ScIr3B (space group Pm-3m, no. 221), r2SCAN structure | r2SCAN+SOC + Boltzmann transport with a constant relaxation time (remark: the same calculation in r2SCAN missed its lab check on Hall coefficients for a constant mean free path) | low-field ordinary Hall constant at 295 K (positive if hole-like) 0.261 ×10⁻¹⁰ m³/C